{"formula": "H-covered 4H-SiC(11-20)", "case": "neutral O atom on C's site, 1.07 nm² cell", "xc": "r²SCAN+rVV10", "remark": "includes a rearrangement of the surface", "mean length of the O atom's bonds to the host (in the top atomic layer) [Å]": 1.67, "mean length of the O atom's bonds to the host (in the second atomic layer) [Å]": 1.67, "mean length of the O atom's bonds to the host (in the fourth atomic layer) [Å]": 1.82}